Calculated properties

- free-standing (001) slab of monoclinic (P21/c) HfO₂ with 6 cation layers, 2×1 cell, bare, doped with 2 Y for Hf and 1 O vacancy per 53 Å² cell, dopants in the outermost cation layer: r2SCAN+rVV10 (remark: not checked against measurements) site-averaged yttrium effective coordination number 4.65, mean Y–ligand bond length 2.214 angstrom, average Bader charge of Y 2.21 e, minimum Y–Y separation 4.11 angstrom, smallest separation between yttrium and a vacant oxygen site 2.26 angstrom, average change in host bond vectors far from the dopant sites 0.02 angstrom
- free-standing (100) slab of polar orthorhombic (Pca21) Hf₀.₅Zr₀.₅O₂ with 6 cation layers, polar axis c, Hf and Zr in alternate planes, 1×2 cell, bare, doped with 2 Y for Hf and 1 O vacancy per 51 Å² cell, dopants in the second cation layer at the face with the lower vacuum level before doping: r2SCAN+rVV10 (remark: not checked against measurements; the doped film is only metastable) site-averaged yttrium effective coordination number 5.8, mean Y–ligand bond length 2.231 angstrom, average Bader charge of Y 2.21 e, minimum Y–Y separation 3.69 angstrom, smallest separation between yttrium and a vacant oxygen site 2.00 angstrom, average change in host bond vectors far from the dopant sites 0.02 angstrom